DFT results

Crystal	Case	Method	Remark	Thermochemical threshold energy at 0 K [eV]
reaction CrOF(g) + e⁻ → CrF⁺(g) + O(g) + 2e⁻	-	ωB97M-V//ωB97X-D3(BJ)	not checked against measurements; unsure, as CCSD(T) disagrees	12.82
gas-phase dissociative electron attachment e⁻ + SiMe2F(NHSiMe3) → SiMe2F⁻ + NHSiMe3	-	ωB97M-V//ωB97X-D3(BJ)	not checked against measurements	3.99
gas-phase dissociative ionization e⁻ + SiH2(nBu) → SiH(nBu) + H⁺ + 2 e⁻	-	PBE0-D3(BJ)//ωB97X-D3(BJ)	not checked against measurements	16.51
reaction MoF₅Cl(g) + e⁻ → MoF₅⁺(g) + Cl(g) + 2e⁻	-	PBE0-D3(BJ)//ωB97X-D3(BJ)	not checked against measurements	12.10
gas-phase ion-pair formation e⁻ + GeH3(iBu) → GeH3⁻ + iBu⁺ (rearranged) + e⁻	-	ωB97M-V//ωB97X-D3(BJ)	not checked against measurements	7.91
electron-attachment-induced cleavage of vapor-phase InClI₂ into neutral InI₂ and the atomic chlorine anion	-	ωB97M-V//ωB97X-D3(BJ)	not checked against measurements	0.05
gas-phase dissociative electron attachment e⁻ + SiHMeCl → SiHMe⁻ + Cl	-	r2SCAN-D4//ωB97X-D3(BJ)	not checked against measurements	3.13
gas-phase dissociative electron attachment e⁻ + ZnMe2(py) → ZnMe(py)⁻ (as loosely held pieces) + CH3	py: pyridine	r2SCAN-D4//ωB97X-D3(BJ)	not checked against measurements	2.31
the gas-phase dissociative ionization e⁻ + RhFCl → RhCl⁺ + F + 2 e⁻	-	ωB97M-V//ωB97X-D3(BJ)	not checked against measurements	12.94
gas-phase dissociative electron attachment e⁻ + CuCl(SMe2) → CuCl⁻ + Me2S	-	PBE0-D3(BJ)//ωB97X-D3(BJ)	not checked against measurements	0.42
the gas-phase dissociative electron attachment e⁻ + SnH3(vinyl) → SnH3 + C2H3⁻	-	B2GP-PLYP-D3(BJ)//ωB97X-D3(BJ)	not checked against measurements	2.65
dissociative attachment process e + RhF₅ → F + RhF₄⁻ in the gas phase	-	ωB97M-V//ωB97X-D3(BJ)	not checked against measurements	-3.73
gas-phase dissociative electron attachment e⁻ + Si(OEt) → Si + OEt⁻	-	CCSD(T)//ωB97X-D3(BJ)	not checked against measurements	2.89
gas-phase dissociative ionization e⁻ + CF3C≡CH → CF3 + C2H⁺ + 2 e⁻	parent molecule: 3,3,3-trifluoropropyne	CCSD(T)//ωB97X-D3(BJ)	-	16.94
gas-phase dissociative electron attachment e⁻ + TiMe → Ti + CH3⁻	-	ωB97M-V//ωB97X-D3(BJ)	not checked against measurements; a ground state's spin is unsure	2.06
gas-phase ion-pair formation e⁻ + PH(tBu) → PH⁻ + tBu⁺ + e⁻	-	ωB97M-V//ωB97X-D3(BJ)	not checked against measurements	8.20
the gas-phase dissociative electron attachment e⁻ + Ru(C6H6)(cod) → Ru(C6H6)⁻ + cod	cod: 1,5-cyclooctadiene	PBE0-D3(BJ)//ωB97X-D3(BJ)	not checked against measurements	3.18
gas-phase dissociative electron attachment e⁻ + YH(OEt)2 → YH(OEt)⁻ + OEt	-	r2SCAN-D4//ωB97X-D3(BJ)	not checked against measurements; a structure keeps a stray imaginary mode	3.91
appearance of O⁺ from gaseous FNO₂ under electron impact (co-products: FNO + 2 e⁻)	-	PBE0-D3(BJ)//ωB97X-D3(BJ)	not checked against measurements	16.95
gas-phase dissociative electron attachment e⁻ + In(Me-amd) → In + Me-amd⁻	Me-amd: N,N'-dimethylacetamidinato	CCSD(T)//ωB97X-D3(BJ)	not checked against measurements	1.55
reaction ZnI₂(g) + e⁻ → ZnI⁺(g) + I(g) + 2e⁻	-	ωB97M-V//ωB97X-D3(BJ)	not checked against measurements	11.41
the gas-phase ion-pair formation e⁻ + Zn(SiMe3) → Zn⁺ + SiMe3⁻ + e⁻	-	r2SCAN-D4//ωB97X-D3(BJ)	not checked against measurements	9.40
the gas-phase dissociative electron attachment e⁻ + AlMe2(vinyl) → AlMe2 + C2H3⁻	-	PBE0-D3(BJ)//ωB97X-D3(BJ)	not checked against measurements	3.22
dissociative attachment process e + WS₂ → S + WS⁻ in the gas phase	-	PBE0-D3(BJ)//ωB97X-D3(BJ)	not checked against measurements; a ground state's spin is unsure	3.75